Calculated properties

Crystal	System	Functional	Remark	Lower bound of log10 of the oxidized-TiN-to-HfO2 uptake-rate ratio at 250 °C	Upper limit of the base-10 logarithm of the uptake rate on oxidised TiN relative to HfO2 at 250 °C
TiN(111), with a full layer of O in the places of the next N, and H on one O in three versus amorphous HfO2 with 6.7 OH per nm²	initial uptake of MoO2Cl2 after the inhibitor (dimethylamino)trimethylsilane (100 Pa; a full layer wherever it stays), precursor at 10 Pa	transition-state theory on optB88-vdW//r²SCAN+rVV10 (no better than guessing on published processes)	r2SCAN+rVV10 missed its lab check on sticking probabilities; first steps on ideal surfaces, not a film's selectivity; one patch of a glass that a learned potential made; the limits are for a further step that takes 1 s or no time; this approach missed its lab check on selectivity; uptake on oxidised TiN is rough	1.1	2.3